DFT results

Formula & Case & Functional & Remark & Intensity-weighted mean harmonic frequency [1/cm] & Anharmonicity-corrected wavenumber (Morse model) [1/cm] & Harmonic frequency ω of the deuterated analog (D for H) [1/cm] \\
\hline
Si$_{0.5}$Ge$_{0.5}$(100) dimer row with OH on Si and H on Ge in every dimer, alternating side to side & band of the symmetric C-H stretch of CH3 bonded to Si (3 modes per cell) at the reacting site after the step O-H* + SiMe3(NMe2) → O-SiMe3* + HNMe2, A$_{cell}$ = 1.2 nm² & r2SCAN+rVV10 & one random arrangement of the alloy; the product may have lower forms & 2997 & 2869 & 2152 \\